First-principles data

Sn2CdBeSb2As2 (space group Fmm2) / PBEsol / calculated band gap 0.00 eV
BiMgO3 (space group R-3), +2% biaxial strain in the (10-10) plane / LDA / atomic volume 13.8 Å^3/atom
TiRb2Br4I2 (space group C2/m) / PBEsol (remark: doubtful) / reciprocal of the direction-averaged inverse hole effective mass 1.351 m0
MgCaSb (space group I4/mmm) / MS-PBEl / mean density of states in a window of roughly ±0.2 eV centred on EF 0.219 states/eV per atom
La2BaSe3 (space group P-3m1) / PET-MAD-S 1.6 (machine-learned potential) / elastic tensor component C44 44.59 GPa / Voigt-Reuss-Hill Poisson ratio ν_VRH 0.288 / polycrystalline longitudinal sound velocity 4.178 km/s / transverse elastic wave velocity in the polycrystal 2.281 km/s / Debye temperature derived from elastic moduli 242.1 K
Ni2W3 (space group C2/m) / HISS / frequency of the lowest Γ-point optical mode (negative values denote imaginary frequencies) 98.54 cm-1
Nb2TiCN2 (space group P-3m1) / PBEsol / elastic tensor component C33 512.5 GPa / elastic tensor component C44 228.1 GPa / direction-averaged ωp 7.574 eV / in-plane Drude plasma frequency 7.585 eV / c-axis unscreened plasma energy 7.552 eV / ρ × λ (directional average) 6.540 10⁻¹⁶ Ω m²
Sn2Ru (space group I4/mcm), +0.8% biaxial strain in the (100) plane / r²SCAN-L / calculated band gap 0.00 eV